Simulation summary

Within r2SCAN with HSE06 band edges, Si on Ga's site in GaVO4 (space group C2/m) (in the growth that favours it most) (remark: further charges may be stable) is found to have a formation energy with the Fermi level at midgap of 0.05 eV.
A nearest-neighbor S_O–V_O pair in zinc(II) oxide was studied in DFT-HSE06, where its magnetic moment (q = +2) equals 0 μB and its magnetic moment (q = 0) equals 0 μB.